Simulation summary

formula & space group & system & method & shortest Mo–C bond length, q = -3 [angstrom] & shortest Mo–C bond length, q = -4 [angstrom] \\
\hline
Si2CN4 & Aea2, orthorhombic & interstitial Mo atom & DFT-HSE06 & 2.09 & 2.05 \\